Q: What does PBEsol give for AgMgKSe$_2$ (#13)?
A: The mean electronic relative permittivity is 5.225 and the long-wavelength refractive index (mean over directions) is 2.286.

Q: What does PBEsol give for HfGeO$_4$ (hafnium germanate) (#125)?
A: The mean electronic relative permittivity is 4.841, the onset of strong absorption (10 per μm) is 4.106 eV, the reflectance at 589 nm is 15.19 %, the refractive index at 589 nm is 2.277, the extinction coefficient at 589 nm is 0.000 and the long-wavelength refractive index (mean over directions) is 2.200.

Q: What does PBEsol give for Li$_2$B$_2$SeS$_3$ (#5)?
A: The mean electronic relative permittivity is 5.834 and the long-wavelength refractive index (mean over directions) is 2.415.

Task: estimate the HLE16 result for B5P2AsBi2 (P1).
Answer: mean electronic relative permittivity 11.74 and long-wavelength refractive index (mean over directions) 3.426

Q: What does LDA give for CaSr$_2$BN$_3$ (#123) (remark: doubtful)?
A: The mean electronic relative permittivity is 5.744 and the long-wavelength refractive index (mean over directions) is 2.397.

Q: What does r2SCAN give for Cd$_4$AtCl$_7$ (#1)?
A: The mean electronic relative permittivity is 2.982 and the long-wavelength refractive index (mean over directions) is 1.727.

Q: What does PBEsol give for AuRb$_5$O$_2$Te (#123)?
A: The mean electronic relative permittivity is 3.485 and the long-wavelength refractive index (mean over directions) is 1.867.

Task: estimate the PBEsol result for Cs2PdTeSe (Pmc21).
Answer: mean electronic relative permittivity 7.274 and long-wavelength refractive index (mean over directions) 2.697

Task: estimate the PBEsol result for AlCuSeTe (#9) (remark: doubtful).
Answer: mean electronic relative permittivity 9.447 and long-wavelength refractive index (mean over directions) 3.074

Q: What does PBEsol give for Li$_2$TiF$_6$ (lithium hexafluorotitanate) (#162)?
A: The mean electronic relative permittivity is 2.595, the long-wavelength refractive index (mean over directions) is 1.611 and the birefringence (extraordinary less ordinary index) is 0.019.

Task: estimate the PBEsol result for rock salt sodium bromide.
Answer: mean electronic relative permittivity 2.935, long-wavelength refractive index (mean over directions) 1.713 and birefringence (extraordinary less ordinary index) 0.000
When it is measured, the electronic permittivity is 2.62 (square of refractive index, labelled sodium D line) and the refractive index is 1.616 (at 2000 nm).

Q: What does r²SCAN+D3(BJ) give for ordered Sn$_{0.5}$Ge$_{0.5}$N (#46)?
A: The mean electronic relative permittivity is 9.171 and the long-wavelength refractive index (mean over directions) is 3.028.

Q: What does PBEsol give for Au$_2$KRbS$_2$ (#38)?
A: The mean electronic relative permittivity is 4.708 and the long-wavelength refractive index (mean over directions) is 2.170.

Task: estimate the PBEsol result for Pb$_2$Cs$_2$IBr$_5$ (#8) (remark: doubtful).
Answer: mean electronic relative permittivity 4.381 and long-wavelength refractive index (mean over directions) 2.093

Q: What does N12 give for RhLiSe$_2$ (#164) (remark: doubtful)?
A: The mean electronic relative permittivity is 20.32 and the long-wavelength refractive index (mean over directions) is 4.508.

Q: What does PBEsol give for Be2Zn2TeS3 (Cm) (remark: doubtful)?
A: The mean electronic relative permittivity is 6.582 and the long-wavelength refractive index (mean over directions) is 2.566.